Crystal; Space group; Case; Method; Remark; Result
Ag4Al; Cmmm, #65; -; PET-OMat-S (machine-learned potential); -; energy of formation 0.03 eV/atom
Ag2SnSSe2; Cmc2_1, #36; -; optB88-vdW; -; volume 27.7 Å³/atom
ScAlN2; P3m1, #156; uniaxial strain ε = -2.25% along [11-20]; PBEsol; without LO-TO splitting; top optical phonon 672 cm-1
AlSc3O6; R3, #146; -; r²SCAN; -; energy of formation -3.66 eV/atom
ZrMn3CoCu; R3m, #160; -; SevenNet-l3i5 (machine-learned potential); -; energy of formation -0.03 eV/atom
Sc5AlN6; Cmmm, #65; -; mTASK; -; hole mass (harmonic mean over directions) 0.338 m_e
strontium gallate; Fd-3m, #227; -; mTASK; -; hole mass (harmonic mean over directions) 3.021 m_e
HfPdCuSn2; I-4m2, #119; -; HSE12s+SOC; -; density of states within about 0.2 eV of the Fermi level 0.306 states/eV per atom
Ca4AsSeSCl; I-4m2, #119; under uniaxial strain of +1% in the [100] direction, other dimensions fixed; PBEsol; -; lowest optical phonon at the zone centre (negative if imaginary) 89.00 cm⁻¹
Ca4BiSe2I; I4/mmm; -; r²SCAN; doubtful; hole mass (harmonic mean over directions) 0.479 m_e
HfCuZn2; F-43m, #216; -; PET-OMat-S (machine-learned potential); -; lowest optical phonon at the zone centre (negative if imaginary) 139.8 cm⁻¹
CdI2-type silicon disulfide; -; [11-20], [0001] shear strain component = +2.4%; rev-vdW-DF2; -; calculated smallest direct gap 1.904 eV
CsK3AuCl3; Pm-3m, #221; -; LDA; -; bulk modulus 20 GPa
LaHgAsO; P4/nmm, #129; -; LDA; doubtful: it includes the strain energy of another functional's geometry; energy of formation -1.83 eV/atom
CsKNa2S2; P4mm; -; PET-OMat-S (machine-learned potential); -; bulk modulus 21 GPa
PtSi2; Fm-3m, #225; -; WC; -; density of states within about 0.2 eV of the Fermi level 0.292 states/eV per atom